Calculated properties

clean α-Al2O3(0001) slab, surface O atom (bonded to 5 Al; 2.2 Å below the adsorbate-free surface's top heavy atom; one of 2 alike) beside reacted AlEt3 (split into C2H5Al (on O) and 2 × C2H5 (on Al)), adsorbate coverage of 0.73 per nm² by r2SCAN+rVV10 (remark: other products may be lower) -> shortest O–Al bond 1.87 angstrom, longest O–Al bond 2.11 angstrom